Within r²SCAN+U, rhombohedral MnSnO3 (R-3c) is found to have a manganese electric field gradient (Vzz) of 11.7 ×10²¹ V/m², an electric field gradient asymmetry η at the manganese nucleus of 0.00, a magnitude of the Mn quadrupole coupling constant of 93.3 MHz, a Mn NQR frequency ν_NQR (highest line) of 28.0 MHz, a tin electric field gradient (Vzz) of 0.82 ×10²¹ V/m² and an electric field gradient asymmetry η at the tin nucleus of 0.00.